Calculated properties

GAM predicts that Au6In2Bi3Sb (Pm) (remark: doubtful: it includes the strain energy of another functional's geometry) has an energy of mixing ΔE_mix (reference states: Au3InBi2 and Au3InSb2, both in space group Cmcm) of -1.711 meV atom⁻¹. optB88-vdW predicts that Au6BiIn2Sb3 (Pm, No. 6) (remark: doubtful: it includes the strain energy of another functional's geometry) has an energy of mixing ΔE_mix (reference states: Au3InBi2 and Au3InSb2, both in space group Cmcm) of -0.633 meV atom⁻¹.